Compound  Functional  Energy from the start [eV]
Si: silicon with 1 B, 1 N and 2 H added, and 1 Si removed, structure a5ab10  r²SCAN  -3.40